HSE06 run on rutile GeO2, Cd_{Ge} defect, minimum-energy configuration at every charge state (remark: the supercell may bias an open shell's anisotropy; not checked against measurements) finished: lowest principal value of the defect elastic dipole, q = -1, Fermi energy at the valence-band maximum (expansion positive) = 14.1 eV, median eigenvalue of Pij for q = -1 and EF = Ev (positive = lattice expansion) = 23.1 eV, most positive principal value of the elastic dipole tensor for charge state -1, Fermi level pinned at the VBM (positive for an expansive defect) = 26.9 eV
r²SCAN run on cubic GaP, Te_{P}–Vac_{Ga} complex, minimum-energy configuration at every charge state (remark: not checked against measurements) finished: lowest principal value of the defect elastic dipole, q = -1, Fermi energy at the valence-band maximum (expansion positive) = -3.0 eV, median eigenvalue of Pij for q = -1 and EF = Ev (positive = lattice expansion) = 0.9 eV, most positive principal value of the elastic dipole tensor for charge state -1, Fermi level pinned at the VBM (positive for an expansive defect) = 3.5 eV
HSEsol run on rhombohedral LaAlO3 in R-3c, Ca on La's site next to interstitial H, in its lowest form at each charge (remark: rough, as the host's stress is far from linear; the supercell may bias an open shell's anisotropy; not checked against measurements) finished: lowest principal value of the defect elastic dipole, q = +1, Fermi energy at the valence-band maximum (expansion positive) = -1.6 eV, median eigenvalue of Pij for q = +1 and EF = Ev (positive = lattice expansion) = 0.9 eV, most positive principal value of the elastic dipole tensor for charge state +1, Fermi level pinned at the VBM (positive for an expansive defect) = 7.5 eV
r²SCAN run on alpha-Al2O3 in R-3c, C on Al's site next to La on Al's site, in its lowest form at each charge (remark: not checked against measurements) finished: lowest principal value of the defect elastic dipole, q = +1, Fermi energy at the valence-band maximum (expansion positive) = 25.4 eV, median eigenvalue of Pij for q = +1 and EF = Ev (positive = lattice expansion) = 31.3 eV, most positive principal value of the elastic dipole tensor for charge state +1, Fermi level pinned at the VBM (positive for an expansive defect) = 39.5 eV
DD-r2SCAN run on alpha-quartz SiO2 in #154, C_{Si}–Mg_{Si} complex, minimum-energy configuration at every charge state (remark: the supercell may bias an open shell's anisotropy; not checked against measurements) finished: lowest principal value of the defect elastic dipole, q = -1, Fermi energy at the valence-band maximum (expansion positive) = -3.5 eV, median eigenvalue of Pij for q = -1 and EF = Ev (positive = lattice expansion) = 2.6 eV, most positive principal value of the elastic dipole tensor for charge state -1, Fermi level pinned at the VBM (positive for an expansive defect) = 9.5 eV
DD-r2SCAN run on 4H-SiC, F_{C}–Ge_{Si} complex, minimum-energy configuration at every charge state (remark: not checked against measurements) finished: lowest principal elastic dipole moment at charge 0 (positive sign: defect expands the lattice) = -3.5 eV, second-largest principal component of the elastic dipole tensor for charge state 0 (positive if the defect expands the lattice) = 16.2 eV, maximum eigenvalue of the elastic dipole tensor Pij for q = 0 (positive = expansive) = 24.4 eV
HSE06 run on wurtzite AlN in #186, B_{Al}–Y_{Al} complex, minimum-energy configuration at every charge state (remark: not checked against measurements) finished: lowest principal elastic dipole moment at charge 0 (positive sign: defect expands the lattice) = -0.9 eV, second-largest principal component of the elastic dipole tensor for charge state 0 (positive if the defect expands the lattice) = 4.7 eV, maximum eigenvalue of the elastic dipole tensor Pij for q = 0 (positive = expansive) = 20.0 eV
DD-r2SCAN run on ordered Hf0.5Zr0.5O2 in #7, Sc_{Hf}–Vac_{O} complex, ordered alloy, ground-state structure in each charge state (remark: the supercell may bias an open shell's anisotropy; not checked against measurements) finished: lowest principal elastic dipole moment at charge 0 (positive sign: defect expands the lattice) = -3.6 eV, second-largest principal component of the elastic dipole tensor for charge state 0 (positive if the defect expands the lattice) = 0.1 eV, maximum eigenvalue of the elastic dipole tensor Pij for q = 0 (positive = expansive) = 1.9 eV
HSE06 run on wurtzite ZnO in #186, Na_{Zn}–S_{O} complex, minimum-energy configuration at every charge state (remark: not checked against measurements) finished: lowest principal value of the defect elastic dipole, q = +1, Fermi energy at the valence-band maximum (expansion positive) = 11.3 eV, median eigenvalue of Pij for q = +1 and EF = Ev (positive = lattice expansion) = 18.5 eV, most positive principal value of the elastic dipole tensor for charge state +1, Fermi level pinned at the VBM (positive for an expansive defect) = 21.3 eV
DD-r2SCAN run on zinc blende GaAs in #216, As_{Ga}–B_{Ga} complex, minimum-energy configuration at every charge state finished: lowest principal value of the defect elastic dipole, q = +1, Fermi energy at the valence-band maximum (expansion positive) = -8.9 eV, median eigenvalue of Pij for q = +1 and EF = Ev (positive = lattice expansion) = -7.5 eV, most positive principal value of the elastic dipole tensor for charge state +1, Fermi level pinned at the VBM (positive for an expansive defect) = -2.2 eV
r²SCAN run on alpha-GaN, Mn_{Ga}–S_{N} complex, minimum-energy configuration at every charge state (remark: the pair may not be bound; not checked against measurements) finished: lowest principal value of the defect elastic dipole, q = +2, Fermi energy at the valence-band maximum (expansion positive) = 7.6 eV, median eigenvalue of Pij for q = +2 and EF = Ev (positive = lattice expansion) = 15.9 eV, most positive principal value of the elastic dipole tensor for charge state +2, Fermi level pinned at the VBM (positive for an expansive defect) = 22.4 eV
r²SCAN run on monoclinic HfO2 in P21/c, Mg on Hf's site next to Y on Hf's site, in its lowest form at each charge (remark: the supercell may bias an open shell's anisotropy; not checked against measurements) finished: lowest principal elastic dipole moment at charge 0 (positive sign: defect expands the lattice) = 3.7 eV, second-largest principal component of the elastic dipole tensor for charge state 0 (positive if the defect expands the lattice) = 6.6 eV, maximum eigenvalue of the elastic dipole tensor Pij for q = 0 (positive = expansive) = 14.5 eV